Calculated properties

PET-MAD-S 1.6 (machine-learned potential) predicts that rock-salt ZrN (Fm-3m) (+1.5% (001) biaxial strain, out-of-plane dimension fixed) has a strain energy of 9.012 meV per atom and a ⟨σ∥⟩ (tension positive) of 7.605 GPa.
PET-OMat-S (machine-learned potential) gives 4H-SiC ((0001)-plane biaxial strain: -3%) a strain energy of 36.58 meV per atom and a ⟨σ∥⟩ (tension positive) of -19.62 GPa.
MACE-MPA-0 (machine-learned potential) gives Fe2Co3Pt3 (P-4m2) (-1.2% uniaxial strain along [001]) a strain energy of 1.056 meV per atom and an axial stress under uniaxial loading (tensile positive) of -2.099 GPa.
BLYP predicts that rock-salt LiCl (-1% uniaxial deformation along [111]) has a strain energy of 0.401 meV per atom and an axial stress under uniaxial loading (tensile positive) of -0.573 GPa.
PET-OMat-S (machine-learned potential) gives tetragonal ordered GaP0.2As0.8 (I-4) (+1.5% (001) biaxial strain, out-of-plane dimension fixed) a strain energy of 4.496 meV per atom and a ⟨σ∥⟩ (tension positive) of 1.992 GPa.
DFT (PBE) predicts that Ge5SiN8 (F-43m) (+1% biaxial strain in the (111) plane) has a strain energy of 3.331 meV per atom and a ⟨σ∥⟩ (tension positive) of 5.474 GPa.
DFT (PBEsol) gives perovskite KMgF3 (Pm-3m) (+3% uniaxial strain along [110], other dimensions held) a strain energy of 3.825 meV per atom and an axial stress under uniaxial loading (tensile positive) of 3.752 GPa.
GFN1-xTB (tight binding) gives tetragonal ordered Hf0.25Ti0.75O2 (P-4m2) ((100)-plane biaxial strain: -1%) a strain energy of -0.280 meV per atom and a ⟨σ∥⟩ (tension positive) of -0.320 GPa.
r2SCAN meta-GGA predicts that monoclinic ordered GaP0.375As0.375Sb0.25 (Pm) (under +3.6% shear between [001] and [010]) has a strain energy of 3.448 meV per atom and a σ_shear of 1.326 GPa.
PBE+D3(BJ) predicts that orthorhombic Mo3ReS8 (Pmm2) (-4.5% (010) biaxial strain, out-of-plane dimension fixed) has a strain energy of 60.09 meV per atom and a ⟨σ∥⟩ (tension positive) of -13.46 GPa.
GFN1-xTB (tight binding) predicts that Pb4Te3Se (Pm-3m) (-2% uniaxial strain along [110]) has a strain energy of 1.892 meV per atom and an axial stress under uniaxial loading (tensile positive) of -1.018 GPa.
SevenNet-0 (machine-learned potential) predicts that orthorhombic NaLaZr2O6 (Imm2) ((001)-plane biaxial strain: +3.6%) has a strain energy of 23.55 meV per atom and a ⟨σ∥⟩ (tension positive) of 7.165 GPa.
DFT-LDA predicts that orthorhombic TaNbO5 (Pmn21) (+0.5% uniaxial deformation along [010]) has a strain energy of 0.311 meV per atom and an axial stress under uniaxial loading (tensile positive) of 1.776 GPa.
DFT (PBE) predicts that an isolated sheet of SnBiSbTe4 (uniaxial ΔL/L0 = +3% along the in-plane direction orthogonal to a shortest lattice vector) has a strain energy of 4.577 meV per atom and a uniaxial stress as force per unit width (positive for tension) of 2.041 N/m.
CHGNet 0.3.0 (machine-learned potential) gives tetragonal ordered Ga0.4Al0.6As (I-4m2) ((001)-plane biaxial strain: +0.8%) a strain energy of 0.332 meV per atom and a ⟨σ∥⟩ (tension positive) of 0.221 GPa.
DFT (PBE) predicts that orthorhombic TiWO4 (Cmmm) ((001)-plane biaxial strain: +2.4%) (remark: doubtful) has a strain energy of 15.78 meV per atom.
LAK gives tetragonal Ba2TiSnO6 (P4/mmm) (+4.5% uniaxial deformation along [110]) a strain energy of 21.17 meV per atom and an axial stress under uniaxial loading (tensile positive) of 11.13 GPa.
MACE-MPA-0 (machine-learned potential) gives orthorhombic ZrCoH3 (Cmcm) (under +1.12% shear between [001] and [010]) a strain energy of 0.218 meV per atom and a σ_shear of 0.792 GPa.
rigid-ion Morse (force field) predicts that monoclinic TiSiO4 (P2) (under +1.5% shear between [100] and [001]) has a strain energy of 0.254 meV per atom and a σ_shear of 0.386 GPa.
DFT (PBEsol) gives Na2MgSn (P63/mmc) (-1% uniaxial strain along [0001]) a strain energy of 0.474 meV per atom and an axial stress under uniaxial loading (tensile positive) of -0.419 GPa.
GFN1-xTB (tight binding) gives rhombohedral ordered Ga0.6Al0.4P0.6As0.4 (R3m) (under +1.5% shear between [0001] and [1-100]) a strain energy of 0.472 meV per atom and a σ_shear of 0.451 GPa.
DFT (PBEsol) predicts that tetragonal KCdSb (P4/nmm) ((001)-plane biaxial strain: +1%) has a strain energy of 0.830 meV per atom and a ⟨σ∥⟩ (tension positive) of 0.511 GPa.
MACE-MPA-0 (machine-learned potential) predicts that tetragonal YNbO4 (I-4m2) (uniaxial ε_[110] = +2%, ε⊥ = 0) has a strain energy of 3.823 meV per atom and an axial stress under uniaxial loading (tensile positive) of 3.954 GPa.
DFT (PBEsol) predicts that cubic YScAuGa (P-43m) ((001)-plane biaxial strain: +1.6%) has a strain energy of 1.803 meV per atom and a ⟨σ∥⟩ (tension positive) of 1.190 GPa.